Simulation summary

Crystal & Case & Functional & Remark & E$_{tot}$ w.r.t. the polar form [meV per 4-atom cell] \\
\hline
ML SnS (SnS structure) & in a form with the cell's two metals shifted opposite ways, on the polar form's lattice & r2SCAN meta-GGA & not checked against measurements & 98.51 \\
1L-GeS in the SnS-type phase & at +4% strain along the zigzag axis with the other axis held, in a form with the cell's two metals shifted opposite ways, on the polar form's lattice & r²SCAN+rVV10 & not checked against measurements & 226.80 \\
1L-SnSe in the SnS-type phase & at +2% strain along the zigzag axis with the other axis held, in a form with no polar shift, on the polar form's lattice & HSE06 on r²SCAN+rVV10 geometries & not checked against measurements & 73.58 \\
1L-GeSe in the SnS-type phase & +4% in-plane biaxial strain, no polar off-centering, same unit cell as the polar structure & r²SCAN+rVV10 & not checked against measurements & 742.88 \\